| crystal | space group | case | functional | remark | result |
|---|---|---|---|---|---|
| rhombohedral ordered Ge<sub>0.9</sub>Si<sub>0.1</sub> | R3m, no. 160 | -1.2% biaxial strain parallel to (0001) | DFT-LDA | - | lattice constant a 3.913 Å; lattice constant c 48.67 Å; density 5.261 g/cm³; mean distance to the nearest neighbour 2.401 Å; shortest distance from Ge to its first shell of neighbours 2.381 Å; longest distance from Ge to its first shell of neighbours 2.436 Å |
| GeSb<sub>2</sub>Se<sub>4</sub> | - | isolated sheet | DFT (PBE) | doubtful: the gap is so narrow that the bands may be crossed or inverted | theoretical band gap 0.02 eV |